[r2SCAN+rVV10] a 4-atom Al cluster on bare MgO(100), lowest form found, unreacted with the surface (remark: this method missed its lab check): binding energy per atom against isolated adatoms (positive if bound) = 1.16 eV, energy to detach one atom as an isolated adatom = 2.14 eV, energy per atom relative to the bulk metal = 1.11 eV, binding energy per atom against free atoms (positive if bound) = 2.63 eV, energy to split into adsorbed clusters of 2 and 2 atoms = 2.00 eV
[r2SCAN+rVV10] a 2-atom W cluster on bare TiC(100), lowest form found, unreacted with the surface (remark: this method missed its lab check): binding energy per atom against isolated adatoms (positive if bound) = 0.13 eV, energy to detach one atom as an isolated adatom = 0.26 eV, energy per atom relative to the bulk metal = 3.20 eV, binding energy per atom against free atoms (positive if bound) = 5.15 eV
[PBEsol] Bi_6 on single-layer MoS2, most stable configuration found, no reaction with the surface (remark: the same calculation in r2SCAN+rVV10 missed its lab check): binding energy per atom against isolated adatoms (positive if bound) = 2.13 eV, energy to detach one atom as an isolated adatom = 2.63 eV, binding energy per atom against free atoms (positive if bound) = 2.46 eV, energy to split into adsorbed clusters of 4 and 2 atoms = 1.48 eV, energy to split into adsorbed clusters of 3 and 3 atoms = 2.60 eV
[PBEsol] Rh_4 cluster adsorbed on Cu(111), most stable configuration found, no reaction with the surface (remark: the same calculation in r2SCAN+rVV10 missed its lab check): binding energy per atom against isolated adatoms (positive if bound) = 1.02 eV, energy to detach one atom as an isolated adatom = 1.59 eV, energy per atom relative to the bulk metal = 1.48 eV, binding energy per atom against free atoms (positive if bound) = 5.20 eV, energy to split into adsorbed clusters of 2 and 2 atoms = 2.00 eV
[rev-vdW-DF2] a 5-atom Sn cluster on Si(111), with one H on each top Si atom, lowest form found, unreacted with the surface (remark: the same calculation in r2SCAN+rVV10 missed its lab check; rests on an intact structure that is metastable against reacting with the surface): binding energy per atom against isolated adatoms (positive if bound) = 1.79 eV, energy to detach one atom as an isolated adatom = 2.38 eV, energy to split into adsorbed clusters of 3 and 2 atoms = 3.15 eV
[HSE06+D3(BJ)//r2SCAN+rVV10] Sn_4 cluster on α-cristobalite SiO2(101) with 4.9 single silanols per nm², most stable configuration found, no reaction with the surface (remark: the same calculation in r2SCAN+rVV10 missed its lab check): binding energy per atom against isolated adatoms (positive if bound) = 1.72 eV, binding energy per atom against free atoms (positive if bound) = 2.52 eV, energy to split into adsorbed clusters of 2 and 2 atoms = 3.49 eV
[PBEsol] In_6 cluster adsorbed on Ru(0001), most stable configuration found, no reaction with the surface (remark: the same calculation in r2SCAN+rVV10 missed its lab check; a larger cell may hold a lower, longer shape): binding energy per atom against isolated adatoms (positive if bound) = 0.17 eV, energy to detach one atom as an isolated adatom = 0.41 eV, binding energy per atom against free atoms (positive if bound) = 3.69 eV, energy to split into adsorbed clusters of 4 and 2 atoms = 0.54 eV, energy to split into adsorbed clusters of 3 and 3 atoms = 0.36 eV
[r2SCAN+rVV10] Ni_2 on θ-TaN(0001) terminated by 1 ML NH at the next N sites, most stable configuration found, no reaction with the surface (remark: this method missed its lab check; rests on an intact structure that is metastable against reacting with the surface; the program warned about an electronic state; the slab's magnetism may be an artefact; an idealized termination): binding energy per atom against isolated adatoms (positive if bound) = -0.23 eV, energy to detach one atom as an isolated adatom = -0.45 eV, energy per atom relative to the bulk metal = 2.43 eV, binding energy per atom against free atoms (positive if bound) = 2.42 eV
[r2SCAN+rVV10] Mg_5 cluster on graphene, most stable configuration found, no reaction with the surface (remark: this method missed its lab check; a larger cell may hold a lower, longer shape): binding energy per atom against isolated adatoms (positive if bound) = 0.47 eV, energy to detach one atom as an isolated adatom = 0.78 eV, energy per atom relative to the bulk metal = 1.20 eV, binding energy per atom against free atoms (positive if bound) = 0.61 eV, energy to split into adsorbed clusters of 3 and 2 atoms = 1.68 eV
[RPBE] Al_6 cluster adsorbed on Mo(110), most stable configuration found, no reaction with the surface (remark: the same calculation in r2SCAN+rVV10 missed its lab check): binding energy per atom against isolated adatoms (positive if bound) = 0.30 eV, energy to detach one atom as an isolated adatom = 0.37 eV, energy per atom relative to the bulk metal = -0.68 eV, binding energy per atom against free atoms (positive if bound) = 3.84 eV, energy to split into adsorbed clusters of 4 and 2 atoms = 0.36 eV, energy to split into adsorbed clusters of 3 and 3 atoms = 0.51 eV
[r2SCAN+rVV10] Ta_5 cluster adsorbed on W(110), most stable configuration found, no reaction with the surface (remark: this method missed its lab check): binding energy per atom against isolated adatoms (positive if bound) = 0.54 eV, energy to detach one atom as an isolated adatom = 0.61 eV, energy per atom relative to the bulk metal = 0.37 eV, binding energy per atom against free atoms (positive if bound) = 7.93 eV, energy to split into adsorbed clusters of 3 and 2 atoms = 1.03 eV
[rev-vdW-DF2] adsorbed iron cluster of 2 atoms on clean monoclinic HfO2(-111), most stable configuration found, no reaction with the surface (remark: the same calculation in r2SCAN+rVV10 missed its lab check; rests on an intact structure that is metastable against reacting with the surface): binding energy per atom against isolated adatoms (positive if bound) = 0.83 eV, energy to detach one atom as an isolated adatom = 1.66 eV
[r2SCAN+rVV10] Ni_6/β-Si3N4(0001) (bare surface), most stable configuration found, no reaction with the surface (remark: this method missed its lab check; the surface is metastable, as it has a lower form): binding energy per atom against isolated adatoms (positive if bound) = 0.04 eV, energy to detach one atom as an isolated adatom = 0.06 eV, energy per atom relative to the bulk metal = 0.35 eV, binding energy per atom against free atoms (positive if bound) = 4.50 eV, energy to split into adsorbed clusters of 4 and 2 atoms = -0.45 eV, energy to split into adsorbed clusters of 3 and 3 atoms = -0.50 eV
[rev-vdW-DF2] Ru cluster of 5 atoms on the hydroxylated α-Al2O3(0001) surface, with 15.3 bridging OH per nm², most stable configuration found, no reaction with the surface (remark: the same calculation in r2SCAN+rVV10 missed its lab check; rests on an intact structure that is metastable against reacting with the surface): binding energy per atom against isolated adatoms (positive if bound) = 3.15 eV, energy to detach one atom as an isolated adatom = 4.25 eV
[r2SCAN+rVV10] a 6-atom W cluster on bare TaC(100), lowest form found, unreacted with the surface (remark: this method missed its lab check; a larger cell may hold a lower, longer shape): binding energy per atom against isolated adatoms (positive if bound) = 2.17 eV, energy per atom relative to the bulk metal = 1.90 eV, binding energy per atom against free atoms (positive if bound) = 6.46 eV, energy to split into adsorbed clusters of 4 and 2 atoms = 2.41 eV, energy to split into adsorbed clusters of 3 and 3 atoms = 3.89 eV
[r2SCAN+rVV10] Pt_3 cluster on the clean Ti-terminated TiN(111) surface, most stable configuration found, no reaction with the surface (remark: this method missed its lab check; the program warned about an electronic state; the slab's magnetism may be an artefact): binding energy per atom against isolated adatoms (positive if bound) = 0.10 eV, energy to detach one atom as an isolated adatom = 0.20 eV, energy per atom relative to the bulk metal = -1.11 eV, binding energy per atom against free atoms (positive if bound) = 7.22 eV